According to harmonic transition-state theory on rev-vdW-DF2, breakdown of CH2N(CH2)CH2C(CH2)O already adsorbed on copper (111) into CH2C(CH2)O* and CH2NCH2* (remark: this method missed its lab check on barriers) has a log10 of the forward rate constant in s⁻¹ (200 °C) of 4.0, a log10 of the forward rate constant in s⁻¹ (300 °C) of 5.6, a log10 of the forward rate constant in s⁻¹ (400 °C) of 6.8 and a log10 of the backward rate constant in s⁻¹ (300 °C, per site at unit coverages) of 3.9.